DFT results

According to a mean-field microkinetic model on optB88-vdW//rev-vdW-DF2 (worse than guessing on published processes), AB-type thermal ALD of Rh on Rh(111) (A = Rh(CO)2(EtCp), B = O2) (doses: 10 Pa for 2 s then 100 Pa for 10 s, with 5 s purges) (remark: this model missed its lab check; the model has no sink for the precursor's carbon, so any that stays limits growth; no growth of Rh, with solid C favoured; that may be false, as this functional puts deposition too far uphill) has a net Rh growth per cycle (100 °C) of 0.00 atoms/nm².
According to a mean-field microkinetic model on r2SCAN+rVV10//rev-vdW-DF2 (worse than guessing on published processes), the RhCp(CO)2/SiH2Cl2 thermal ALD process for RhSi on Si-terminated RhSi(011) (MnP type, b < a < c setting) (doses: 10 Pa for 2 s then 100 Pa for 10 s, with 5 s purges) (remark: this model missed its lab check; the model has no sink for the precursor's carbon, so any that stays limits growth; some by-products' volatility is assumed; no growth of RhSi, with solid SiC favoured; that may be false, as this functional puts deposition too far uphill; not yet steady) has a net Rh growth per cycle (200 °C) of 0.00 atoms/nm² and a net Si growth per cycle (200 °C) of 0.00 atoms/nm².